{"formula": "(110) Heusler ErPd2Sn surface", "case": "film thickness 4.7 Å", "xc": "SevenNet-l3i5 (machine-learned potential)", "surface energy γ [J/m2]": 0.69}
{"formula": "(010) V2TiMoO8 surface", "sg": "Cmm2, #35", "case": "film thickness 9.9 Å", "xc": "DFT-PBEsol", "surface energy γ [J/m2]": 0.60}
{"formula": "Co2Ni7", "sg": "P-31m", "case": "(11-20) surface, 6.4 Å film", "xc": "hybrid DFT (HSE06)", "remark": "doubtful: it includes the strain energy of another functional's geometry", "surface energy γ [J/m2]": 1.89}
{"formula": "(110) CoNiCu surface", "sg": "P4mm, #99", "case": "film thickness 3.5 Å", "xc": "optB88-vdW", "remark": "doubtful: it includes the strain energy of another functional's geometry", "surface energy γ [J/m2]": 2.48}
{"formula": "(100) Fe4Pt2Pd3 surface", "sg": "C2/m, #12", "case": "film thickness 8.0 Å", "xc": "EAM (force field)", "surface energy γ [J/m2]": 2.31}
{"formula": "(110) Ti2Ni3Si4 surface", "sg": "Cmce, #64", "case": "film thickness 7.0 Å", "xc": "BEEF-vdW", "remark": "doubtful: it includes the strain energy of another functional's geometry", "surface energy γ [J/m2]": 1.86}
{"formula": "MoRuAl", "sg": "I4mm", "case": "(110) surface, 8.3 Å film", "xc": "PET-OMat-S (machine-learned potential)", "surface energy γ [J/m2]": 2.43}
{"formula": "(100) RbAgHgTe2 surface", "sg": "C2/m, #12", "case": "film thickness 6.9 Å", "xc": "r²SCAN+SOC", "remark": "doubtful: it includes the strain energy of another functional's geometry", "surface energy γ [J/m2]": 0.15}
{"formula": "(100) TaPd8 surface", "sg": "I4/mmm, #139", "case": "film thickness 16.5 Å", "xc": "DFT-PBEsol", "surface energy γ [J/m2]": 2.14}
{"formula": "VPd7", "sg": "I4/mmm", "case": "(100) surface, 3.9 Å film", "xc": "DFT (r2SCAN)", "surface energy γ [J/m2]": 1.72}
{"formula": "(100) ordered Mg0.2Hg0.8Se surface", "sg": "I-4m2, #119", "case": "film thickness 6.5 Å", "xc": "AM05", "remark": "doubtful: it includes the strain energy of another functional's geometry", "surface energy γ [J/m2]": 0.30}
{"formula": "(110) Y2ZnAl surface", "sg": "Fm-3m, #225", "case": "film thickness 10.0 Å", "xc": "hybrid DFT (HSE06)", "remark": "doubtful: it includes the strain energy of another functional's geometry", "surface energy γ [J/m2]": 1.22}
{"formula": "(100) NbW4Mo2 surface", "sg": "Fmm2, #42", "case": "film thickness 7.9 Å", "xc": "rev-vdW-DF2", "remark": "doubtful: it includes the strain energy of another functional's geometry", "surface energy γ [J/m2]": 3.88}
{"formula": "Y5AuCu4", "sg": "P4/mmm", "case": "(101) surface, 10.2 Å film", "xc": "hybrid DFT (HSE06)", "remark": "doubtful: it includes the strain energy of another functional's geometry", "surface energy γ [J/m2]": 1.33}
{"formula": "(001) CsBF4 surface", "sg": "Pnma, #62", "case": "film thickness 11.5 Å", "xc": "DFT (LDA)", "remark": "doubtful: it includes the strain energy of another functional's geometry", "surface energy γ [J/m2]": 0.16}
{"formula": "La2Sb", "sg": "Pnma", "case": "(001) surface, 21.0 Å film", "xc": "r²SCAN+SOC", "remark": "doubtful: it includes the strain energy of another functional's geometry", "surface energy γ [J/m2]": 0.84}
{"formula": "BaNi2Ga2", "sg": "I4/mmm", "case": "(100) surface, 6.2 Å film", "xc": "hybrid DFT (HSE06)", "remark": "doubtful: it includes the strain energy of another functional's geometry", "surface energy γ [J/m2]": 0.85}
{"formula": "(010) Hg3SSe2 surface", "sg": "Cc, #9", "case": "film thickness 6.4 Å", "xc": "DFT (LDA)", "remark": "doubtful: it includes the strain energy of another functional's geometry", "surface energy γ [J/m2]": 0.35}
{"formula": "Ca4Mg3", "sg": "R-3", "case": "(10-10) surface, 8.6 Å film", "xc": "DFT (LDA)", "remark": "doubtful: it includes the strain energy of another functional's geometry", "surface energy γ [J/m2]": 0.80}
{"formula": "(101) TiPd3Zn2 surface", "sg": "P4/mmm, #123", "case": "film thickness 11.0 Å", "xc": "AM05", "remark": "doubtful: it includes the strain energy of another functional's geometry", "surface energy γ [J/m2]": 2.08}
{"formula": "(001) Ni3P surface", "sg": "Cmcm, #63", "case": "film thickness 6.6 Å", "xc": "hybrid DFT (HSE06)", "remark": "doubtful: it includes the strain energy of another functional's geometry", "surface energy γ [J/m2]": 1.98}
{"formula": "(100) Pd3S surface", "sg": "Cmcm, #63", "case": "film thickness 7.3 Å", "xc": "hybrid DFT (HSE06)", "remark": "doubtful: it includes the strain energy of another functional's geometry", "surface energy γ [J/m2]": 1.18}
{"formula": "YTaN2", "sg": "P63/mmc", "case": "(11-20) surface, 4.7 Å film", "xc": "PET-MAD-S 1.6 (machine-learned potential)", "surface energy γ [J/m2]": 2.48}
{"formula": "Mg3IrAu2", "sg": "P4/mmm", "case": "(110) surface, 13.4 Å film", "xc": "PET-OMAD-S (machine-learned potential)", "surface energy γ [J/m2]": 1.21}